Calculated properties

At the r2SCAN meta-GGA level, K₅YBa₂S₆ in C2/m, no. 12 shows a theoretical band gap of 1.73 eV. At the HSE06 hybrid DFT level, PbMg₂SiAs₄ in I-4, no. 82 shows a theoretical band gap of 1.27 eV. At the HSE06 hybrid DFT level, Zr₂N₂Te in P6₃/mmc, no. 194 (+1% isotropic strain within the (0001) plane) (remark: without LO-TO splitting) shows an ω_max(Γ) of 651 cm⁻¹. According to r2SCAN meta-GGA, TaGe2 in I4/mmm has an in-plane ρλ product of 12.35 10⁻¹⁶ Ω m² and a ρλ product along [001] of 18.15 10⁻¹⁶ Ω m². According to r2SCAN meta-GGA, V2Au in C2/m (-2.4% uniaxial strain along [001]) has a lowest optical phonon frequency at Γ (imaginary shown as negative) of 98.91 cm⁻¹. At the PET-OMAD-S (machine-learned potential) level, Al₃Ga₂P₃As₂ in Imm2, no. 44 shows a G_H of 40.12 GPa, an E_VRH of 102.1 GPa, a ν (Hill average) of 0.273, an empirical Vickers hardness estimate of 6.058 GPa, a longitudinal wave velocity of the polycrystalline aggregate of 5.960 km s⁻¹ and a S-wave velocity of the polycrystalline material of 3.331 km s⁻¹. According to DFT (PBEsol), Rh₃Ti₂Y in P4/mmm, no. 123 (remark: doubtful) has a density of electronic states g(E) within roughly 0.2 eV on either side of the Fermi level of 0.747 states/eV per atom. According to r2SCAN meta-GGA, NbWTiC3 in P3m1 (on the lattice of NbWSiC3) has a lowest optical phonon frequency at Γ (imaginary shown as negative) of 63.18 cm⁻¹. At the AM05 level, Sn₂Mg₂GeO₈ in C2, no. 5 shows a mean atomic volume of 11.9 Å^3/atom. At the HSE06 hybrid DFT level, InRhMn₂ in F-43m, no. 216 (using the Mn₂CoIn cell parameters) shows a lowest optical phonon frequency at Γ (imaginary shown as negative) of 114.3 cm⁻¹. According to MACE-MPA-0 (machine-learned potential), Ti2Pd2LiAg in Amm2 has a compression modulus of 112 GPa. Experiment gives unstrained Si3N4 (phase not stated) an electronic permittivity of 4. Experiment gives unstrained Si3N4 (α, P31c) a refractive index of 2.1 (single crystal). According to r2SCAN meta-GGA, α-Si₃N₄ (+1.5% isotropic strain within the (11-20) plane) has a lowest optical phonon frequency at Γ (imaginary shown as negative) of 206.5 cm⁻¹, a one-third of the trace of the high-frequency dielectric tensor of 4.045 and an isotropically averaged refractive index n(λ → ∞) of 2.011.